Calculated properties

Formula, Space group, System, Functional, Remark, Result
AgInS2, Pmn21, -, r2SCAN-L, -, mean density of states in a window of roughly ±0.2 eV centred on E_F 0.051 states/eV per atom
CaZr2Ir2, I4/mmm, biaxially strained by +3% in the (001) plane, rev-vdW-DF2, -, mean density of states in a window of roughly ±0.2 eV centred on E_F 0.783 states/eV per atom; strain energy 18.45 meV per atom; mean in-plane stress σ_∥ (positive = tensile) 4.248 GPa
Hf2ZrCN2, I4mm, -, HSE12s+SOC, -, mean density of states in a window of roughly ±0.2 eV centred on E_F 0.204 states/eV per atom
Sc2N, I41/amd, -, HSE12s, -, mean density of states in a window of roughly ±0.2 eV centred on E_F 0.810 states/eV per atom
Ta2Si, I4/mcm, "+3% biaxial strain in the (001) plane, other dimensions held", r2SCAN meta-GGA, -, mean density of states in a window of roughly ±0.2 eV centred on E_F 0.500 states/eV per atom; strain energy 45.31 meV per atom; mean in-plane stress σ_∥ (positive = tensile) 14.14 GPa
HfCrAg, P4/nmm, -, DFT (PBEsol), -, mean density of states in a window of roughly ±0.2 eV centred on E_F 0.667 states/eV per atom; G_H 48.53 GPa; Young's modulus (Voigt–Reuss–Hill average) 131.1 GPa; elastic stiffness constant C11 257.9 GPa; elastic stiffness constant C12 84.08 GPa; elastic stiffness constant C13 105.0 GPa
CuInBi, P63mc, using the AuInBi cell parameters, DFT (PBEsol), -, mean density of states in a window of roughly ±0.2 eV centred on E_F 0.513 states/eV per atom
TiRh2Ga, P4/mmm, -, HISS, -, mean density of states in a window of roughly ±0.2 eV centred on E_F 0.307 states/eV per atom; ⟨v_F⟩ 6.754 10⁵ m/s
In3Sn, Pm-3m, -, DFT (PBEsol), doubtful, mean density of states in a window of roughly ±0.2 eV centred on E_F 0.424 states/eV per atom; ⟨v_F⟩ 11.22 10⁵ m/s
Zn2Sn2Bi3As, C2, -, HSEsol+SOC, -, mean density of states in a window of roughly ±0.2 eV centred on E_F 0.044 states/eV per atom
CrFeCoSi, F-43m, -, r2SCAN meta-GGA, doubtful, mean density of states in a window of roughly ±0.2 eV centred on E_F 0.451 states/eV per atom; ⟨v_F⟩ 2.416 10⁵ m/s; DOS spin polarization near E_F 90.36 %; maximum spin magnetic moment on a single atom 2.873 μ_B
Ti2TaSn, Cmcm, -, AM05, -, mean density of states in a window of roughly ±0.2 eV centred on E_F 0.856 states/eV per atom
Y4SiSeS2, P2/m, -, DFT (PBEsol), -, mean density of states in a window of roughly ±0.2 eV centred on E_F 0.330 states/eV per atom; G_H 54.30 GPa; Young's modulus (Voigt–Reuss–Hill average) 134.8 GPa; Hill-averaged Poisson ratio 0.241; aggregate compressional wave velocity V_P 5.662 km/s; polycrystalline transverse sound velocity 3.308 km/s
RuRh2Al3, P4/mmm, using the RuCo2Al3 cell parameters, HSE06 hybrid DFT, -, mean density of states in a window of roughly ±0.2 eV centred on E_F 0.164 states/eV per atom
TaNb3TiN5, P3m1, -, HSE06 hybrid DFT, -, mean density of states in a window of roughly ±0.2 eV centred on E_F 0.190 states/eV per atom
Nb2BSb, P63/mmc, using the Nb2BAs cell parameters, DFT (PBEsol), -, mean density of states in a window of roughly ±0.2 eV centred on E_F 0.307 states/eV per atom
ZrNiGe, P4/nmm, -, WC, -, mean density of states in a window of roughly ±0.2 eV centred on E_F 0.530 states/eV per atom
LaHg3Al, I4mm, biaxially strained by +1% in the (001) plane, DFT-LDA, -, mean density of states in a window of roughly ±0.2 eV centred on E_F 0.398 states/eV per atom; strain energy 1.256 meV per atom; mean in-plane stress σ_∥ (positive = tensile) 0.906 GPa
Zr3WSi2, Fmm2, -, r2SCAN meta-GGA, -, "mean density of states in a window of roughly ±0.2 eV centred on E_F 0.564 states/eV per atom; intraband plasma frequency ω_p (isotropic average) 3.703 eV; bulk resistivity × MFP, directional mean 15.32 10⁻¹⁶ Ω m²"
TiNb2C2, R-3m, -, vdW-DF-cx, -, mean density of states in a window of roughly ±0.2 eV centred on E_F 0.288 states/eV per atom
FeMnNi, I4mm, on the lattice of FePdNi, DFT (PBEsol), -, mean density of states in a window of roughly ±0.2 eV centred on E_F 1.052 states/eV per atom; ⟨v_F⟩ 2.386 10⁵ m/s; DOS spin polarization near E_F -24.19 %; maximum spin magnetic moment on a single atom 3.183 μ_B
HfOsP, P-62m, -, TM, -, mean density of states in a window of roughly ±0.2 eV centred on E_F 0.571 states/eV per atom
MgVGe, P4/nmm, at a pressure of 6 GPa, r2SCAN meta-GGA, -, mean density of states in a window of roughly ±0.2 eV centred on E_F 0.497 states/eV per atom
VPdGeSi, Pmn21, -, r2SCAN+D3(BJ)-ATM, -, mean density of states in a window of roughly ±0.2 eV centred on E_F 0.703 states/eV per atom
Pd5In, P-6m2, -, optB86b-vdW, -, mean density of states in a window of roughly ±0.2 eV centred on E_F 1.553 states/eV per atom
Pt3Al, Pm-3m, -, DFT (PBEsol), -, mean density of states in a window of roughly ±0.2 eV centred on E_F 0.656 states/eV per atom; ⟨v_F⟩ 3.866 10⁵ m/s
Hf2GaBi3, P-4m2, biaxially strained by -4.5% in the (001) plane, DFT (PBEsol), -, mean density of states in a window of roughly ±0.2 eV centred on E_F 0.376 states/eV per atom; strain energy 59.33 meV per atom; mean in-plane stress σ_∥ (positive = tensile) -9.914 GPa
PdNiGa2, P4/mmm, -, WC, -, mean density of states in a window of roughly ±0.2 eV centred on E_F 0.446 states/eV per atom; ⟨v_F⟩ 6.513 10⁵ m/s
MnCu5, Cmmm, -, MS-B86bl, -, mean density of states in a window of roughly ±0.2 eV centred on E_F 0.375 states/eV per atom; DOS spin polarization near E_F -17.20 %; maximum spin magnetic moment on a single atom 3.899 μ_B
ZrMoS4, Pm, biaxially strained by +1.5% in the (001) plane, DFT-LDA, -, mean density of states in a window of roughly ±0.2 eV centred on E_F 0.675 states/eV per atom; strain energy 5.749 meV per atom; mean in-plane stress σ_∥ (positive = tensile) 3.205 GPa
V2RhC, R3m, -, DFT-LDA, -, mean density of states in a window of roughly ±0.2 eV centred on E_F 0.736 states/eV per atom; ⟨v_F⟩ 2.899 10⁵ m/s
AuAgIn3Sn, Pmm2, at 1.5 GPa, GAM, -, mean density of states in a window of roughly ±0.2 eV centred on E_F 0.396 states/eV per atom